First-principles data

According to r²SCAN+U, the manganese sulfate(110) surface (Cmcm) (outermost layer O, subsurface S and 2 O) has a surface formation energy of 0.7 J/m².